Ag2MnGeSe4 (space group I-4, tetragonal) by DFT-r2SCAN -> modulus of rigidity 14 GPa, E 37 GPa
Ba2GaSn3 (space group Cm) by DFT-r2SCAN -> modulus of rigidity 25 GPa, E 62 GPa
Sm3CuSiS7 (space group P6_3, hexagonal) by r2SCAN+rVV10 -> modulus of rigidity 42 GPa, E 106 GPa
tetragonal lanthanum vanadate (space group I4_1/amd, tetragonal) by DFT-r2SCAN -> modulus of rigidity 35 GPa, E 95 GPa
LaThCo4 (space group R3m, rhombohedral) by DFT-r2SCAN -> modulus of rigidity 27 GPa, E 73 GPa
wurtzite-derived Mg2SbN3 by DFT-r2SCAN -> modulus of rigidity 65 GPa, E 165 GPa
LiPd4Bi (space group C2/m) by DFT-r2SCAN -> modulus of rigidity 29 GPa, E 81 GPa
V2Si (space group Pnma) by DFT-r2SCAN -> modulus of rigidity 116 GPa, E 272 GPa
K2Ti4O9 (potassium tetratitanate) (space group C2/m, monoclinic) by r2SCAN+rVV10 -> modulus of rigidity 41 GPa, E 106 GPa
GaSn2Bi (space group I-42d, tetragonal) by DFT-r2SCAN -> modulus of rigidity 21 GPa, E 55 GPa
Sc2SiSe (space group I4_1/amd, tetragonal) by DFT-r2SCAN -> modulus of rigidity 54 GPa, E 132 GPa
Cr3Mn8Si8 (space group Pnma, orthorhombic) by DFT-r2SCAN -> modulus of rigidity 105 GPa, E 250 GPa
Ac4GeSe3 (space group R-3m, rhombohedral) by DFT-r2SCAN -> modulus of rigidity 32 GPa, E 82 GPa
HfV2O6 (space group P4_2/mnm, tetragonal) by r2SCAN+U -> modulus of rigidity 116 GPa, E 301 GPa
Tl2Cu2SnTe4 (space group Fmm2, orthorhombic) by DFT-r2SCAN -> modulus of rigidity 15 GPa, E 39 GPa
Mo3N2 (space group C2/m) by DFT-r2SCAN -> modulus of rigidity 167 GPa, E 431 GPa